DFT results

formula & system & functional & remark & lg(r_net / s⁻¹) per site, competing pathways excluded, T = 250 °C & lg(r_net / s⁻¹) per site, competing pathways excluded, T = 400 °C & lg(r_net / s⁻¹) per site, competing pathways excluded, T = 550 °C \\
\hline
OH-terminated amorphous SiO2 (4.1 OH nm⁻²) & reaction [C2H5O]* + MoF6 → F* + [C2H5O]MoF5 at a full inhibitor layer of ethanol (bound by EtOH + OH* → C2H5O* + H2O; 3.4 per nm²), lateral cell area 1.45 nm², under 10 Pa of gas & transition-state theory on rev-vdW-DF2//r²SCAN+rVV10 & not checked against measurements; one patch of a glass that a learned potential made; the slab has a lower form; with estimated vibrations & -7.0 & -5.5 & -4.5 \\